## surface reaction AlI(ads) + H(ads) → Al(ads) + HI(ads) on Al/Rh-terminated RhAl(110)
r2SCAN+rVV10//rev-vdW-DF2 results
remark: this method puts whole depositions too far uphill
reaction energy E_rxn, non-interacting separate adsorbates: 2.05 eV

## Cu2O(100) with 5.6 bridging OH per nm² (a model of copper's native oxide), reaction O-H* + MoO2Br2 → O-MoOBr2(OH)*, 1.43 nm² cell
r2SCAN+rVV10 results
partial charge of the reacting H atom at the transition state from Bader analysis: 0.61 e
partial charge of the reacting Mo atom at the transition state from Bader analysis: 2.20 e

## the gas-phase dissociative electron attachment e⁻ + RuCl2(CO)4 → RuCl(CO)4 + Cl⁻
PBE0-D3(BJ)//ωB97X-D3(BJ) results
remark: not checked against measurements
E_th (thermochemical, 0 K): -0.48 eV

## I atom loss from gas-phase InFI⁻ to give InF⁻
ωB97M-V//ωB97X-D3(BJ) results
remark: not checked against measurements
0 K dissociation energy: 3.71 eV

## AbA BaB AbA BaB polytype of 4-layer WSe2, sites lettered from the bottom, anions in capitals
DFT-LDA results
remark: not checked against measurements
lattice const. (fixed to the 1L value): 3.252 angstrom
ΔV (top vacuum − bottom vacuum): 0.0 mV
out-of-plane polarization P_2D (positive upward): 0.000 pC/m

## (110) surface of molybdenum with a 2×1 superstructure of oxygen in threefold hollows at half-monolayer coverage, surface Mo atom (bonded to O and 10 Mo, and to O of the adsorbate; 1.1 Å below the adsorbate-free surface's top heavy atom) beside intact adsorbed EtCOOH, coverage 0.89 per nm²
PBEsol ΔSCF on r2SCAN+rVV10 geometries results
remark: its lab check passed, but had no case like this
Mo 3d5/2 core-level binding energy relative to E_F (calibrated against one experimental peak): 228.15 eV
Mo 3d5/2 binding energy shift relative to the substrate peak: 0.26 eV

## interstitial O in amorphous In-Ga-Zn oxide (In:Ga:Zn = 10:1:1), at a site where it rests at charge 0 as a peroxide ion, with O bonded to Zn at 2.10 Å, In at 2.28 Å, and O bonded to In at 2.18 Å, In at 2.19 Å, In at 2.37 Å, Fermi level at the conduction band minimum, against ½O2
HSE06 hybrid DFT results
remark: a learned potential made the glass; not checked against measurements, and a related check on crystals missed; one site in one model
formation energy at charge 0: 1.07 eV

## gaseous Co(acac)⁺, quartet, cation of: (acetylacetonato)cobalt
PBE0-D3(BJ)//ωB97X-D3(BJ) results
doublet-state electronic energy with respect to the quartet state: 0.55 eV

## amorphous Si3N4 with 4.3 NH2 and 4.3 NH per 100 Å² of surface, reaction N-H* + MoCl5 → N-MoCl4* + HCl at a full inhibitor layer of 2,2,6,6-tetramethyl-3,5-heptanedione (enol) (bound by Hthd + NH2* → C11H19O2* + NH3; 1.7 per nm²), less one molecule per cell,, 1.16 nm² cell, gas at 10 Pa
transition-state theory on HSE06-D3(BJ)//r2SCAN+rVV10 results
remark: not checked against measurements; an unconfirmed saddle; its edge-sharing tetrahedra may be unusually reactive; its electronic state is in doubt; one patch of a glass that a learned potential made; the adsorbed precursor is ionized, so this holds only at about one per cell; the reference layer relaxed to a lower form; the slab has a lower form; with estimated vibrations
log₁₀ of the net reaction rate per surface site (s⁻¹) at 250 °C, side reactions ignored: 4.1
log₁₀ of the net reaction rate per surface site (s⁻¹) at 400 °C, side reactions ignored: 4.1
log₁₀ of the net reaction rate per surface site (s⁻¹) at 550 °C, side reactions ignored: 4.0

## gallium(III) nitride, interstitial fluorine atom paired with an interstitial hydrogen atom, charge +1, spin 1/2, about C1 symmetry, nucleus: Ga with 4 N at 1.89 to 1.94 Å, 1.89 Å from the atom with the most spin
HSE06 hybrid DFT results
remark: a lower, rearranged state exists; the isotropic part lacks core polarization
⁶⁹Ga principal hyperfine coupling constant (smallest in magnitude): -85.0 MHz
gallium-69 hyperfine parameter along the principal axis of second-strongest coupling: -88.0 MHz
largest-magnitude principal value of the ⁶⁹Ga hyperfine tensor: -92.9 MHz

## gas-phase reaction Al(NEt2)3 → Al(NEt2)2 + NEt2
a collision-limit estimate on PBE0-D3(BJ) results
remark: not checked against measurements
log10 of the upper limit to the high-pressure-limit rate constant (s⁻¹) at 200 °C: -19.1
log10 of the upper limit to the high-pressure-limit rate constant (s⁻¹) at 300 °C: -12.1
log10 of the upper limit to the high-pressure-limit rate constant (s⁻¹) at 400 °C: -7.2

## adsorbed Al(CH3)I2 on Al-terminated Al3Ti(110)
rev-vdW-DF2 results
remark: this method missed its lab check; some starts fell apart, so it may be short-lived
E_ads (negative if bound): -2.01 eV
formation energy taking Al(s), CH4(g), HI(g) and H2(g) as the reference states: -3.30 eV